Task: estimate the HSE06 result for Al3GaAs3Sb (space group Cm).
Answer: crystal density 4.237 g cm⁻³, mean NN distance 2.480 Å, length of lattice vector a 13.46 Å, lattice constant b 8.175 Å, lattice parameter c 9.767 Å and cell angle beta (conventional cell) 133.5 °